DFT results

According to r2SCAN, the (010) surface plane of barium tin sulfide BaSnS<sub>2</sub> (P2<sub>1</sub>/c) (12.5 Å thick) has a calculated band gap of 2.31 eV. In the lab, bulk BaSnS2 (monoclinic, P21/c) shows a band gap of 2.4 eV.
According to PBE, an atomically thin sheet of 3R-Nb<sub>2</sub>CS<sub>2</sub> (3L) has a calculated band gap of 0.00 eV. Experiment gives bulk Nb2CS2 (MXene) a band gap of 0 eV (a metal, no gap).
At the r2SCAN+rVV10 level, a sheet of GeO (P4/nmm) (2 layers) shows a calculated band gap of 1.78 eV.
At the r2SCAN level, W<sub>3</sub>Ti<sub>2</sub>SiC<sub>6</sub> (P-62m) shows a calculated band gap of 0.00 eV.